Calculated properties

Sc4Zr9S24 (space group C2/m) | r²SCAN+rVV10 | magnetic moment 0.00 μB per atom
AgLiCs₂Te₂ (space group P-4m2) | HSE06+D3 | magnetic moment 0.00 μB per atom
InSiS3 (space group R-3) | r²SCAN+rVV10 | magnetic moment 0.00 μB per atom
Al₃InZn₂Se₈ (space group P1) | r²SCAN+rVV10 | magnetic moment 0.00 μB per atom